{"formula": "fluorine diffusion in the Mo lattice", "xc": "RPBE", "remark": "the same calculation in r2SCAN missed its lab check", "Arrhenius activation energy for diffusion, including any point-defect formation term [eV]": 0.71}
{"formula": "Ti diffusion within the Σ5 symmetric tilt grain boundary with (210) boundary plane and [001] tilt axis in fcc Rh", "xc": "RPBE", "remark": "the same calculation in r2SCAN missed its lab check", "[001] diffusion activation energy, migration plus any defect formation [eV]": 1.83, "[1-20] diffusion activation energy, migration plus any defect formation [eV]": 2.07, "activation energy difference relative to bulk diffusion, along the easiest direction [eV]": -1.63, "activation energy in the easiest direction minus the bulk value, plus the segregation energy [eV]": -1.69}
{"formula": "Re diffusion along the (11-22)[1-100] symmetric tilt grain boundary in hcp Ru", "xc": "PBEsol", "remark": "the same calculation in r2SCAN missed its lab check", "[1-100] diffusion activation energy, migration plus any defect formation [eV]": 4.71, "[11-2-3] diffusion activation energy, migration plus any defect formation [eV]": 3.77, "activation energy difference relative to bulk diffusion, along the easiest direction [eV]": -1.83, "activation energy in the easiest direction minus the bulk value, plus the segregation energy [eV]": -1.88}
{"formula": "Mn diffusion along the Σ13 (431)[-111] symmetric tilt grain boundary in fcc Cu", "xc": "RPBE", "remark": "the same calculation in r2SCAN missed its lab check", "[-111] diffusion activation energy, migration plus any defect formation [eV]": 1.33, "[2-57] diffusion activation energy, migration plus any defect formation [eV]": 1.33}
{"formula": "sulfur diffusion in the Ir lattice", "xc": "RPBE+D4", "remark": "the same calculation in r2SCAN missed its lab check", "Arrhenius activation energy for diffusion, including any point-defect formation term [eV]": 3.59}